Calculated properties

* Mo3P4O14 (P-1): the spin-polarised Bethe-Salpeter equation (on G0W0's levels from HSE06) energy of the lowest d-d exciton by the Bethe-Salpeter equation 1.55 eV